r²SCAN with HSE06 band edges run on rhombohedral Ba₃Sc₄O₉ (R3̄m), point defect La_Ba, multiplicity 6, Wyckoff letter c, fractional position 0, 0, 0.42 finished: (0/-) thermodynamic transition level below the conduction band edge = 0.19 eV
r²SCAN with HSE06 band edges run on ZnZrNb2O8 (P2), Al on Zn's site (remark: further charges may be stable) finished: (+/0) thermodynamic transition level below the conduction band edge = 0.63 eV
DFT-HSE06 run on SrVO2(SeO3)F (Pbca), Cl on O's site, site 8c at 0.13 0.61 0.39 finished: (0/-) thermodynamic transition level below the conduction band edge = 0.99 eV
r²SCAN+rVV10 with HSE06 band edges run on monoclinic RbTi₂Br₉ (P2/c), point defect Nb_Ti finished: (0/-) thermodynamic transition level below the conduction band edge = 0.33 eV
r²SCAN with HSE06 band edges run on orthorhombic TiGeO₄ (Cmmm), point defect Tiᵢ (remark: further charges may be stable) finished: (4+/3+) thermodynamic transition level below the conduction band edge = 0.31 eV
r²SCAN with HSE06 band edges run on orthorhombic Zn₂TaN₃ (Cmc2₁), point defect Nᵢ finished: (-/3-) thermodynamic transition level below the conduction band edge = 0.18 eV
r²SCAN with HSE06 band edges run on hexagonal BiTa₇O₁₉ (P6̄c2), point defect Ta_Bi finished: (+/0) thermodynamic transition level below the conduction band edge = 0.05 eV
r²SCAN with HSE06 band edges run on orthorhombic BaMgO₂ (Cmcm), point defect Nd_Ba (remark: further charges may be stable; 4f levels left out) finished: (+/0) thermodynamic transition level below the conduction band edge = 0.49 eV